Formula  Space group  Method  Result
Zr2VZn  P4/mmm  r²SCAN  absorption of a small sphere in water (400 to 700 nm) 12 μm²/μm³; absorption of a small sphere in water (700 to 1350 nm) 5.4 μm²/μm³
Mg2Cu5Ga4  Fmmm  r²SCAN  electrons per atom (filled shells, Cu 3d) 9.7; band centre from the Fermi level (filled shells, Cu 3d) -3.57 eV; electrons per atom (filled shells, Ga 4s) 1.3; band centre from the Fermi level (filled shells, Ga 4s) -6.90 eV; electrons per atom (filled shells, Ga 4p) 2.8; band centre from the Fermi level (filled shells, Ga 4p) -3.57 eV
HoYCr2O8  F222  r2SCAN+U  energy of formation -2.8 eV/atom
Sr8CaCu4Re3O24  Pm-3m  r²SCAN  calculated band gap with spin-orbit coupling 0.00 eV
NdNi2In  Pmma  r²SCAN  colour CIELAB (L*) 79; colour CIELAB (a*) -1; colour CIELAB (b*) 0.00; colour CIELAB (C*) 1
Hf4TlInC2  P-6m2  r²SCAN  electrons per atom (filled shells, Hf 5d) 2.9; electrons per atom (filled shells, Tl 6s) 1.3; band centre from the Fermi level (filled shells, Tl 6s) -6.63 eV; electrons per atom (filled shells, Tl 6p) 2.2; band centre from the Fermi level (filled shells, Tl 6p) -2.61 eV; electrons per atom (filled shells, In 5s) 1.1
Na3Mg2SbO6  C2/m  r²SCAN  energy of formation -2.2 eV/atom
Sr(N3)Br  P2_1/m  HSE06  calculated band gap 5.2 eV